Computed values

According to r²SCAN, Al-site W at the coincidence interface of NiAl(110) on O-terminated α-quartz SiO2(0001) (substituting for Al 0.9 Å from the interface plane, one solute atom per 1.74 nm², matched at 15:8 surface cells, rotated by 30°, SiO2 strained by 2.9% and 0.8%) (remark: not checked against measurements; an idealized interface, with no sites tried inside the SiO2; the partner has distorted) has a segregation energy from a substitutional site in bulk NiAl (negative if bound) of -0.26 eV.

According to r²SCAN, Ni-site Mo at the [1-10] symmetric tilt Σ3 (111) grain boundary in CsCl-type NiAl (Ni substitutional site, 1.2 Å off the boundary plane, 1 solute/0.57 nm²) (remark: not checked against measurements) has a segregation energy from a substitutional site in bulk NiAl (negative if bound) of 0.55 eV.